Computed values

Task: estimate the PBEsol at r2SCAN's lattice result for a Be–O defect pair (Be_Al–O_N) in 2H-AlN (charge 0, Cs symmetry, local vibrational mode: the only one, in a phonon gap) (remark: its lab check passed, but had no case like this).
Answer: harmonic wavenumber 583 cm-1

Q: What does r2SCAN+rVV10 give for the band of the Hf-N stretch of N bonded to two C and Hf (mixed with the rock of CH3 bonded to N; one mode per cell) at the reacting site after the step Hf(NMe2)4 → Hf(NMe2)3* + NMe2* on Ir(111) (clean) (1.0 nm² surface cell) (remark: such values missed their lab check in r2SCAN+rVV10; the product may have lower forms)?
A: The harmonic wavenumber is 521 cm-1 and the harmonic wavenumber with D in place of H is 459 cm-1.

Task: estimate the HSE06 at r2SCAN's lattice result for a P–O defect pair (P_Si–Oᵢ) in beta-Si₃N₄ (space group #176) (charge 0, Cs symmetry, local vibrational mode: the 2nd highest of 3, mostly of atoms other than the defect's P and O, in a phonon gap) (remark: its lab check passed, but had no case like this).
Answer: harmonic wavenumber 839 cm-1

Q: What does PBEsol give for the band of the bend of OH bonded to Si (the lower in wavenumber of 2 such; one mode per cell) at the reacting site after the step Zn-O-H* + Hf(NMe2)4 → Zn-O-Hf(NMe2)3* + HNMe2 (earlier: ZnMe2 binds at O-H and loses Me as CH4, then H2O replaces the grafted group's Me with OH, releasing CH4) on α-cristobalite SiO2(101) with 4.9 single silanols per nm² (1.6 nm² cell) (remark: such values missed their lab check in r2SCAN+rVV10; the product may have lower forms)?
A: The harmonic wavenumber is 1024 cm-1.

Task: estimate the r2SCAN result for a vacancy–H defect pair (V_O–Hᵢ) in wurtzite BeO (space group #186) (charge -3, C1 symmetry, local vibrational mode: the 3rd highest of 3, a bend or wag of H across its bonds to Be and Be).
Answer: harmonic wavenumber 1201 cm-1 and harmonic wavenumber (104-site cell, one k-point) 1156 cm-1

Q: What does r2SCAN give for C on Si's site next to Si on C's site in 4H-SiC (space group P63mc) (4H polytype, charge +1, Cs symmetry, local vibrational mode: the 3rd highest of 5, mostly of atoms other than the defect's C and Si, in a phonon gap) (remark: its lab check passed, but had no case like this; less sure, as it changed much in a smaller cell)?
A: The harmonic wavenumber is 709 cm-1, the harmonic wavenumber (¹³C in place of ¹²C at the defect's C) is 708 cm-1 and the harmonic wavenumber (¹³C in place of ¹²C at a C 1.66 Å from the defect's C) is 701 cm-1.

Q: What does r2SCAN give for a H–H defect pair (Hᵢ–Hᵢ) in zinc-blende InP (charge 0, D2d symmetry, local vibrational mode: the 2nd highest of 3, mainly a rattling of the whole H2 molecule, 2-fold degenerate)?
A: The harmonic wavenumber is 694 cm-1, the harmonic wavenumber (64-site cell, one k-point) is 699 cm-1 and the harmonic wavenumber (D in place of H at both of the defect's H) is 495 cm-1.

Task: estimate the RPBE at r2SCAN's lattice result for a Si–vacancy defect pair (Si_In–V_In) in CuAu-I ordered In₀.₅Ga₀.₅As (space group #115) (In and Ga in alternate (001) planes (the real alloy is mostly random), charge -2, Cs symmetry, local vibrational mode: the 2nd highest of 3).
Answer: harmonic wavenumber (64-site cell, one k-point) 343 cm-1

Task: estimate the HSE06 result for a Cl–O defect pair (Cl_Se–O_Se) in 2H-WSe₂ (space group #194) (2H polytype, at the measured lattice, charge 0, Cs symmetry, local vibrational mode: the highest of 4, mainly a stretch of W-O).
Answer: harmonic wavenumber (72-site cell, one k-point) 517 cm-1

Q: What does r2SCAN give for a Si–O defect pair (Si_La–Oᵢ) in hexagonal La₂O₃ (charge -1, at a 4-fold site of O, C1 but nearly Cs symmetry, local vibrational mode: the 5th highest of 5, mostly of atoms other than the defect's O and Si) (remark: its lab check passed, but had no case like this; the structure may be metastable in r2SCAN; may lie within the host's longitudinal optical band)?
A: The harmonic wavenumber is 581 cm-1 and the harmonic wavenumber (¹⁸O in place of ¹⁶O at an O 2.56 Å from the defect's O) is 565 cm-1.

Task: estimate the rev-vdW-DF2 result for the band of the Si-N stretch of NH bonded to C and Si (mixed with the rock of SiH2 bonded to N and O; one mode per cell) at the reacting site before the step O-SiH2(NHtBu)* + H2O → O-SiH2(OH)* + tBuNH2 (earlier: SiH2(NHtBu)2 binds at O-H and loses NHtBu as tBuNH2) on amorphous InGaZnO4 with 6.9 OH per nm² (1.2 nm² cell) (remark: such values missed their lab check in r2SCAN+rVV10; one small patch, and a learned potential made the glass).
Answer: harmonic wavenumber 598 cm-1

Task: estimate the r2SCAN+rVV10 result for the band of the Hf-O stretch of OH bonded to Hf (one mode per cell) at the reacting site before the step O-H* + TaCl5 → O-TaCl4* + HCl on hydroxylated m-HfO₂(-111) with 2.3 terminal and 2.3 bridging OH groups per nm² (1.3 nm² surface cell) (remark: such values missed their lab check in r2SCAN+rVV10; less sure, as it couples to atoms that were held).
Answer: harmonic wavenumber 540 cm-1

Q: What does PBEsol give for the band of the rock of CH3 bonded to N (the highest in wavenumber of 3 such; one mode per cell) at the reacting site after the step SiMe3* → SiMe2* + Me* (earlier: SiMe3(NMe2) dissociates at its bond to NMe2) on Ru(0001) (clean) (1.0 nm² surface cell) (remark: such values missed their lab check in r2SCAN+rVV10; the product may have lower forms)?
A: The harmonic wavenumber is 1159 cm-1.

Q: What does rev-vdW-DF2 give for the band of the Ge-Si stretch of Si bonded to three C and Ge (one mode per cell) at the reacting site after the step Ge-H* + SiMe3(NMe2) → Ge-SiMe3* + HNMe2 on Ge(100)-(2×1), with one H on each dimer atom (1.3 nm² cell) (remark: the product may have lower forms)?
A: The harmonic wavenumber is 327 cm-1.

Task: estimate the r2SCAN result for interstitial O next to interstitial O in zinc-blende SiGe (space group F-43m) (an ordered alloy, charge 0, Cs symmetry, local vibrational mode: the 7th highest of 7, in a phonon gap) (remark: its lab check passed, but had no case like this).
Answer: harmonic wavenumber 266 cm-1 and harmonic wavenumber (¹⁸O in place of ¹⁶O at both of the defect's O) 261 cm-1

Task: estimate the RPBE at r2SCAN's lattice result for a B–Be defect pair (B_Ga–Be_Ga) in wurtzite GaN (charge 0, Cs symmetry, local vibrational mode: the 2nd highest of 11, shared by the defect's Be and B).
Answer: harmonic wavenumber 794 cm-1

Q: What does PBEsol at r2SCAN's lattice give for an O–Sn defect pair (O_C–Sn_C) in C (space group #227) (charge -1, C1 symmetry, local vibrational mode: the only one, mainly a stretch of C-O)?
A: The harmonic wavenumber is 1501 cm-1.

Q: What does HSE06 at r2SCAN's lattice give for an Al–F defect pair (Al_Y–F_O) in C-type Y₂O₃ (charge -1, C1 symmetry, local vibrational mode: the 2nd highest of 2) (remark: its lab check passed, but had no case like this; the structure may be metastable in r2SCAN; may lie within the host's longitudinal optical band)?
A: The harmonic wavenumber is 648 cm-1.

Task: estimate the rev-vdW-DF2 result for the band of the W-F stretch of F bonded to Mo and W (mixed with the antisymmetric Mo-F stretch of F bonded to Mo and W; 3 modes per cell) at the reacting site after the step MoF6 → MoF5* + F* on W(110) (clean) (1.1 nm² surface cell) (remark: such values missed their lab check in r2SCAN+rVV10; the product may have lower forms).
Answer: harmonic wavenumber (intensity-weighted mean) 308 cm-1

Task: estimate the RPBE at r2SCAN's lattice result for a N–Y defect pair (N_O–Y_Zr) in ordered Hf₀.₅Zr₀.₅O₂ (space group #7) (polar orthorhombic phase, Hf and Zr in alternate (001) planes, charge +2, at a 3-fold site of O, C1 symmetry, local vibrational mode: the only one) (remark: its lab check passed, but had no case like this; the structure may be metastable in r2SCAN).
Answer: harmonic wavenumber 913 cm-1

Task: estimate the RPBE at r2SCAN's lattice result for a Si–O defect pair (Si_Ga–Oᵢ) in monoclinic Ga₂O₃ (charge +1, at a 4-fold site of Ga and a 3-fold site of O, Cs symmetry, local vibrational mode: the highest of 5, mainly a stretch of O-O) (remark: its lab check passed, but had no case like this).
Answer: harmonic wavenumber 1018 cm-1

Task: estimate the r2SCAN+rVV10 result for the band of the O-H stretch of OH bonded to two Al (one mode per cell) at the reacting site after the step O-H* + (O)2HfCl2* → (O)3HfCl* + HCl (earlier: HfCl4 binds at O-H and loses Cl as HCl, then the grafted group loses Cl as HCl to another O-H) on hydroxylated α-Al2O3(0001), with 15.3 bridging OH per nm² (1.4 nm² cell) (remark: such values missed their lab check in r2SCAN+rVV10; the product may have lower forms).
Answer: harmonic wavenumber 3827 cm-1, anharmonic wavenumber (Morse estimate) 3641 cm-1 and harmonic wavenumber with D in place of H 2785 cm-1

Task: estimate the PBEsol at r2SCAN's lattice result for B on the Si site in sinoite (Si₂N₂O) (charge +1, C1 symmetry, local vibrational mode: the 3rd highest of 3, in a phonon gap) (remark: its lab check passed, but had no case like this).
Answer: harmonic wavenumber 828 cm-1

Q: What does rev-vdW-DF2 give for the band of the S-H stretch of hydrogen-bonded SH2 bonded to Zn (one mode per cell) at the reacting site before the step S-H* + SiMe3(NMe2) → S-SiMe3* + HNMe2 on zinc-blende ZnS(110), with one H2S for each top Zn, a third of them split into SH and H (1.2 nm² cell)?
A: The harmonic wavenumber is 2151 cm-1.

Task: estimate the r2SCAN result for a N–vacancy defect pair (N_S–V_W) in 2H-WS₂ (2H polytype, at the measured lattice, charge 0, Cs symmetry, local vibrational mode: the highest of 2).
Answer: harmonic wavenumber 675 cm-1, harmonic wavenumber (¹⁵N in place of ¹⁴N at the defect's N) 657 cm-1 and harmonic wavenumber (³⁴S in place of ³²S at an S 1.81 Å from the defect's N) 672 cm-1

Q: What does PBEsol at r2SCAN's lattice give for a F–H defect pair (F_O–Hᵢ) in bixbyite Sc₂O₃ (charge 0, C1 symmetry, local vibrational mode: the highest of 3)?
A: The harmonic wavenumber (80-site cell, one k-point) is 1354 cm-1.

Q: What does PBEsol at r2SCAN's lattice give for a vacancy of Al next to interstitial H in zinc-blende AlAs (space group F-43m) (charge -2, C3v symmetry, local vibrational mode: the 2nd highest of 2, a bend or wag of H across its bond to As, 2-fold degenerate)?
A: The harmonic wavenumber (64-site cell, one k-point) is 501 cm-1.

Q: What does PBEsol give for the band of the Ru-O stretch of O bonded to Ru (one mode per cell) at the reacting site after the step RuO4 → RuO3* + O* on Pt(111) (clean) (1.1 nm² surface cell) (remark: such values missed their lab check in r2SCAN+rVV10; the product may have lower forms)?
A: The harmonic wavenumber is 947 cm-1.

Q: What does RPBE at r2SCAN's lattice give for O on N's site next to interstitial H in BN (space group F-43m) (charge 0, C3v symmetry, local vibrational mode: the 2nd highest of 2, a bend or wag of H across its bond to B, 2-fold degenerate)?
A: The harmonic wavenumber is 1875 cm-1.

Q: What does r2SCAN give for an Al–H defect pair (Al_Zn–Hᵢ) in cubic ZnSe (charge 0, C3v symmetry, local vibrational mode: the highest of 3, mainly a stretch of Al-H)?
A: The harmonic wavenumber is 1714 cm-1, the harmonic wavenumber (64-site cell, one k-point) is 1716 cm-1 and the harmonic wavenumber (D in place of the defect's H) is 1229 cm-1.

Q: What does PBEsol give for the band of the antisymmetric N-C stretch of CH3 bonded to N (mixed with the rock of CH3 bonded to N; the higher in wavenumber of 2 such; one mode per cell) at the reacting site after the step SiMe3(NMe2) → SiMe3* + NMe2* on Cu(111) (clean) (0.9 nm² surface cell) (remark: such values missed their lab check in r2SCAN+rVV10; the product may have lower forms)?
A: The harmonic wavenumber is 1128 cm-1.

Q: What does RPBE at r2SCAN's lattice give for a Cu–Li defect pair (Cu_Zn–Liᵢ) in wurtzite ZnO (space group #186) (charge +1, C1 symmetry, local vibrational mode: the 2nd highest of 2, mostly of atoms other than the defect's Li, in a phonon gap) (remark: its lab check passed, but had no case like this)?
A: The harmonic wavenumber is 306 cm-1.